First-principles data

Formula & Theory & Remark & log₁₀ of the charge carried by compensating defects in e per cm³ \\
\hline
GaAs, doped with 10^17.85 cm⁻³ Zn, grown at 600 °C with anion share 0.38 and 10^−1 bar of hydrogen, annealed at 400 °C & VASP (PBEsol with hybrid band edges) & an upper limit & 12 \\